{"formula": "MoSn3S8", "sg": "P3m1", "xc": "r2SCAN+rVV10", "volume [Å³ per atom]": 21.9}
{"formula": "Ni2AuIn", "sg": "P4/mmm", "xc": "MACE-MPA-0 (machine-learned potential)", "remark": "without LO-TO splitting", "top optical phonon [cm⁻¹]": 190}
{"formula": "strontium hexafluorogermanate", "sg": "R-3", "xc": "SevenNet-0 (machine-learned potential)", "bulk modulus [GPa]": 9}
{"formula": "Mn2FeCoNi2", "sg": "P3m1", "case": "in the unit cell of Mn2FePtNi2", "xc": "LDA", "net moment [μB per atom]": 2.11}
{"formula": "NbMnNi2", "sg": "I4/mmm", "xc": "GGA-PBEsol", "bulk modulus [GPa]": 210}
{"formula": "In3Ga5Se5S3", "sg": "P3m1", "case": "at 0.5 GPa", "xc": "rev-vdW-DF2", "volume [Å³ per atom]": 25.0}
{"formula": "MnRh2SO8", "sg": "P2/m", "xc": "OFR2", "remark": "doubtful: it includes the strain energy of another functional's geometry", "energy of formation [eV per atom]": -0.99}
{"formula": "Zr3TiHf2Ge4", "sg": "Amm2", "xc": "HSE06", "calculated band gap [eV]": 0.00}
{"formula": "C12H12Cl4AuN2", "sg": "P-1", "xc": "r2SCAN+D3(BJ)", "lattice constant a [Å]": 6.773, "lattice constant b [Å]": 7.301, "lattice constant c [Å]": 8.314, "density [g/cm³]": 2.420, "mean distance to the nearest neighbour [Å]": 1.308, "shortest distance from C to its first shell of neighbours [Å]": 1.078}
{"formula": "Sc4As2SbSe", "sg": "P2/m", "xc": "r²SCAN", "lattice constant a [Å]": 6.838, "lattice constant b [Å]": 3.937, "lattice constant c [Å]": 6.859, "density [g/cm³]": 5.052, "mean distance to the nearest neighbour [Å]": 2.754, "β of the conventional cell [°]": 109.2}
{"formula": "Hg4ZnSeTe4", "sg": "I-4m2", "case": "-1% biaxial strain parallel to (001)", "xc": "Stillinger-Weber (force field)", "energy relative to the unstrained cell [meV/atom]": 1.124, "mean in-plane stress, positive in tension [GPa]": -0.573}
{"formula": "Mo2Re2S7Te", "sg": "Pm", "xc": "HSE06+D3(BJ)", "energy of formation [eV per atom]": -0.67}
{"formula": "PtAgO2", "sg": "P2/m", "xc": "SevenNet-0 (machine-learned potential)", "shear modulus (Hill average) [GPa]": 21.39, "Young's modulus (Hill average) [GPa]": 60.13, "Poisson's ratio (Hill average)": 0.405, "longitudinal speed of sound in a polycrystal [km/s]": 3.719, "transverse speed of sound in a polycrystal [km/s]": 1.483, "elastic Debye temperature [K]": 206.1}
{"formula": "NiVO4", "sg": "P2/c", "xc": "SevenNet-0 (machine-learned potential)", "volume [Å³ per atom]": 10.3}
{"formula": "MoSn2SSe5", "sg": "P3m1", "xc": "LDA", "density of states within about 0.2 eV of the Fermi level [states/eV per atom]": 0.298}
{"formula": "Rb2Pb2AsP", "sg": "R3m", "case": "on the lattice of Cs2Pb2AsP", "xc": "HSE06", "calculated band gap [eV]": 0.64}